Calculated properties

In2PAs [R3m], substitutional silicon on the indium site (Si_In) (next to 1 As and 3 P), 1 out of 14 by DFT-PBE (remark: doubtful) => c 20.96 angstrom, per-atom volume change ΔV/V0 -1.531 %
Sn2S2SeTe [P3m1], substitutional arsenic on the sulfur site (As_S) (site 1 of 2), x_As = 25% by PBE+D3(BJ) (remark: doubtful) => c 11.97 angstrom
GaNbO4 [Pmc2_1] by DFT-PBEsol (remark: doubtful) => c 5.650 angstrom
TlInGeCl3I3 [R3m] by DFT-PBE (remark: doubtful) => c 18.59 angstrom
AlIn [R-3m], Zn substituting for In, 1 in 16 by DFT-PBE (remark: doubtful) => c 14.74 angstrom, per-atom volume change ΔV/V0 -1.633 %
AgO4I [I-42m], substitutional sulfur on the iodine site (S_I), 1 out of 4 by r2SCAN+D3(BJ) (remark: doubtful) => c 6.877 angstrom
CuSnO2 [P4mm] by PBE+D3(BJ) (remark: doubtful) => c 4.045 angstrom
C [Fmmm], substitutional nitrogen impurity (N_C), 1 out of 48 by r2SCAN+rVV10 (remark: doubtful: the cells may differ in a second way, such as a distortion that only some of them made, so their differences needn't come from the stated change) => c 6.608 angstrom, per-atom volume change ΔV/V0 -1.340 %